First-principles data

DFT-r2SCAN predicts that Ti6N7 (P3) (no spin) has a formation energy of -1.79 eV/atom.